formula; space group; functional; remark; highest zone-center phonon [cm⁻¹]
B3Al3P2Sb4; P3m1; GGA-PBEsol; without LO-TO splitting; 793
trigonal NaTlAu2Te2; P-3m1; GGA-PBEsol; without LO-TO splitting; 139
trigonal MnHfN2; P3m1; r²SCAN; "doubtful: a missing or small moment may come from starting with too little spin, or none; without LO-TO splitting"; 710
monoclinic YAlSi2O7; C2; r²SCAN; without LO-TO splitting; 994